{"formula": "RbZn4P3", "sg": "P4/mmm", "xc": "DD-RSH-CAM with spin-orbit coupling", "calculated band gap [eV]": 1.32}
{"formula": "zinc-blende CdS", "sg": "F-43m", "measured": "band gap = 2.42 eV (sphalerite, 298 K)", "xc": "r2SCAN+rVV10", "calculated lowest direct bandgap [eV]": 1.52}